Calculated properties

With DFT-r2SCAN, we obtain for a neutral In-on-Ca antisite in Ca2Cu3InGa4 in P-4m2 (30-atom cell) a mean outward relaxation of the nearest neighbours around the defect of 0.007 Å and a maximum change in position of a host atom of 0.067 Å. With DFT-PBEsol, we obtain for a neutral missing barium atom (12-fold site) in Er2Ba3O5Cl2 in No. 139 (24-atom supercell) a mean outward relaxation of the nearest neighbours around the defect of 0.062 Å and a maximum change in position of a host atom of 0.094 Å. Calculations on a neutral missing vanadium atom in VTaO5 in No. 129 (28-atom supercell) with DFT-PBEsol yield a mean outward relaxation of the nearest neighbours around the defect of -0.178 Å and a maximum change in position of a host atom of 0.335 Å. With DFT-r2SCAN, we obtain for a neutral missing magnesium atom in MgSr2S3 in No. 164 (24-atom supercell) a mean outward relaxation of the nearest neighbours around the defect of 0.121 Å and a maximum change in position of a host atom of 0.144 Å. Calculations on a neutral missing antimony atom in Sr3SbBr3 in No. 221 (28-atom supercell) with DFT-r2SCAN yield a mean outward relaxation of the nearest neighbours around the defect of -0.016 Å and a maximum change in position of a host atom of 0.049 Å. With DFT-r2SCAN, we obtain for a neutral S vacancy (2-fold site) in In5As3S3 in Pm (33-atom cell) a mean outward relaxation of the nearest neighbours around the defect of -0.320 Å and a maximum change in position of a host atom of 0.421 Å. Calculations on a neutral missing zirconium atom in Zr6NO in No. 163 (32-atom supercell) with DFT-r2SCAN yield a mean outward relaxation of the nearest neighbours around the defect of 0.174 Å and a maximum change in position of a host atom of 0.206 Å. Calculations on a neutral missing scandium atom in BiWSc2O8 in No. 65 (24-atom supercell) with DFT-r2SCAN yield a mean outward relaxation of the nearest neighbours around the defect of 0.158 Å and a maximum change in position of a host atom of 0.295 Å. Calculations on a neutral gold antisite on the gallium site (site 1 of 3) in Ga3AuNi4 in No. 123 (32-atom supercell) with DFT-r2SCAN yield a mean outward relaxation of the nearest neighbours around the defect of 0.106 Å and a maximum change in position of a host atom of 0.110 Å. Calculations on a neutral missing titanium atom (15-fold site) in Ni2Ti3Si3 in No. 63 (48-atom supercell) with DFT-r2SCAN (remark: doubtful: the result may have an error that comes from the set-up or the analysis) yield a mean outward relaxation of the nearest neighbours around the defect of -0.010 Å. Calculations on a neutral Mo vacancy (site 3 of 4) in MoO3 in P1 (32-atom cell) with DFT-PBEsol yield a mean outward relaxation of the nearest neighbours around the defect of -0.076 Å and a maximum change in position of a host atom of 1.303 Å. Calculations on a neutral missing germanium atom in Al3CuZr3Ge2 in No. 189 (27-atom supercell) with DFT-r2SCAN yield a mean outward relaxation of the nearest neighbours around the defect of -0.057 Å and a maximum change in position of a host atom of 0.096 Å.